Computed values

When an interstitial H atom in rhombohedral lithium bismuth iodide Li3Bi5I12 (space group No. 146) is calculated with the study of a defect (r²SCAN, against HSE06's band edges), the ΔH_f of the defect at E_F = E_VBM + E_g/2 in its most favorable growth limit is 1.81 eV.

We ran the study of a defect (r²SCAN+rVV10, against HSE06's band edges) on interstitial H in As2TeS2 (space group P21/c) and found that its ΔH_f of the defect at E_F = E_VBM + E_g/2 in its most favorable growth limit is 1.37 eV.

We ran the study of a defect (r²SCAN+rVV10, against HSE06's band edges) on an interstitial H atom in monoclinic copper hafnium iodide Cu2HfI6 (space group No. 5) and found that its ΔH_f of the defect at E_F = E_VBM + E_g/2 in its most favorable growth limit is 1.63 eV.

We ran the study of a defect (r²SCAN, against HSE06's band edges) on a P dopant on a S site in triclinic zinc aluminum sulfide ZnAl2S4 (space group No. 1) and found that its ΔH_f of the defect at E_F = E_VBM + E_g/2 in its most favorable growth limit is 1.32 eV.

We ran the study of a defect (r²SCAN, against HSE06's band edges, with one trapped carrier's self-interaction removed) on P on S's site in MgAu2S2 (space group P41212) and found that its ΔH_f of the defect at E_F = E_VBM + E_g/2 in its most favorable growth limit is 1.60 eV.

When an interstitial H atom in orthorhombic rubidium yttrium zinc telluride RbYZnTe3 (space group No. 63) is calculated with the study of a defect (r²SCAN+rVV10, against HSE06's band edges), the ΔH_f of the defect at E_F = E_VBM + E_g/2 in its most favorable growth limit is 1.87 eV and the formation energy of interstitial H⁺ with the Fermi level at the valence band maximum is 1.14 eV.

When an interstitial H atom in cubic rubidium hafnium iodide Rb2HfI6 (space group No. 225) is calculated with the study of a defect (r²SCAN+rVV10, against HSE06's band edges), the ΔH_f of the defect at E_F = E_VBM + E_g/2 in its most favorable growth limit is 2.04 eV and the formation energy of interstitial H⁺ with the Fermi level at the valence band maximum is 0.56 eV.

We ran the study of a defect (r²SCAN, against HSE06's band edges) on interstitial H in Ca2SbI (space group R-3m) and found that its ΔH_f of the defect at E_F = E_VBM + E_g/2 in its most favorable growth limit is 1.49 eV and its formation energy of interstitial H⁺ with the Fermi level at the valence band maximum (H2 gas reference) is 0.70 eV.

We ran the study of a defect (r²SCAN+rVV10, against HSE06's band edges, with one trapped carrier's self-interaction removed) on interstitial H in NbVO5 (space group P21/c) and found that its ΔH_f of the defect at E_F = E_VBM + E_g/2 in its most favorable growth limit is -0.82 eV.

We ran the study of a defect (r²SCAN+rVV10, against HSE06's band edges, with one trapped carrier's self-interaction removed) on Ga on Sn's site in TlSnCl5 (space group C2/m) and found that its ΔH_f of the defect at E_F = E_VBM + E_g/2 in its most favorable growth limit is 1.22 eV, its peak emission energy E_em is 0.10 eV and its classical capture barrier is 0.00 eV.

We ran the study of a defect (r²SCAN+rVV10, against HSE06's band edges) on a Te dopant on an I site in trigonal lead thorium iodide PbThI6 (space group No. 163) and found that its ΔH_f of the defect at E_F = E_VBM + E_g/2 in its most favorable growth limit is 1.15 eV.

We ran the study of a defect (r²SCAN+rVV10, against HSE06's band edges) on an interstitial H atom in tetragonal potassium magnesium antimonide KMgSb (space group No. 129) and found that its ΔH_f of the defect at E_F = E_VBM + E_g/2 in its most favorable growth limit is 1.89 eV.

We ran the study of a defect (r²SCAN, against HSE06's band edges) on an interstitial H atom in rhombohedral lithium indium oxide Li3InO3 (space group No. 148) and found that its ΔH_f of the defect at E_F = E_VBM + E_g/2 in its most favorable growth limit is -0.19 eV.

When interstitial H in CdBrCl (space group Pnma) is calculated with the study of a defect (r²SCAN+rVV10, against HSE06's band edges), the ΔH_f of the defect at E_F = E_VBM + E_g/2 in its most favorable growth limit is 1.28 eV.

We ran the study of a defect (r²SCAN, against HSE06's band edges) on an interstitial H atom in orthorhombic copper indium niobium selenide Cu2InNbSe4 (space group No. 40) and found that its ΔH_f of the defect at E_F = E_VBM + E_g/2 in its most favorable growth limit is 1.43 eV.

When an interstitial H atom in tetragonal barium hafnium nitride BaHfN2 (space group No. 129) is calculated with the study of a defect (r²SCAN, against HSE06's band edges), the ΔH_f of the defect at E_F = E_VBM + E_g/2 in its most favorable growth limit is 0.30 eV and the formation energy of interstitial H⁺ with the Fermi level at the valence band maximum is -0.84 eV.

We ran the study of a defect (r²SCAN+rVV10, against HSE06's band edges) on an interstitial H atom in monoclinic AsPSe3 (space group No. 14) and found that its ΔH_f of the defect at E_F = E_VBM + E_g/2 in its most favorable growth limit is 1.09 eV.

When a H interstitial in tetragonal strontium zinc hydride SrZnH4 (space group No. 88) is calculated with the study of a defect (r²SCAN, against HSE06's band edges), the ΔH_f of the defect at E_F = E_VBM + E_g/2 in its most favorable growth limit is 0.20 eV.

When an interstitial H atom in orthorhombic Ag3PS4 (space group No. 31) is calculated with the study of a defect (r²SCAN, against HSE06's band edges), the ΔH_f of the defect at E_F = E_VBM + E_g/2 in its most favorable growth limit is 1.55 eV.

When Te vacancy in YAgTe2 (space group P3m1) is calculated with the study of a defect (r²SCAN+rVV10, against HSE06's band edges), the ΔH_f of the defect at E_F = E_VBM + E_g/2 in its most favorable growth limit is 1.83 eV.

We ran the study of a defect (r²SCAN, against HSE06's band edges, with one trapped carrier's self-interaction removed) on a Li dopant on a Zn site in zincblende ZnS (space group No. 216) and found that its ΔH_f of the defect at E_F = E_VBM + E_g/2 in its most favorable growth limit is -0.13 eV.

We ran the study of a defect (r²SCAN+rVV10, against HSE06's band edges) on a Sb dopant on a Te site in rhombohedral sodium scandium telluride NaScTe2 (space group No. 166) and found that its ΔH_f of the defect at E_F = E_VBM + E_g/2 in its most favorable growth limit is 0.58 eV.

When interstitial H in Cs2PdF4 (space group I4/mmm) is calculated with the study of a defect (r²SCAN+rVV10, against HSE06's band edges), the ΔH_f of the defect at E_F = E_VBM + E_g/2 in its most favorable growth limit is 2.09 eV.

When interstitial H in NaScSe2 (space group R-3m) is calculated with the study of a defect (r²SCAN, against HSE06's band edges), the ΔH_f of the defect at E_F = E_VBM + E_g/2 in its most favorable growth limit is 2.00 eV and the formation energy of interstitial H⁺ with the Fermi level at the valence band maximum is 0.89 eV.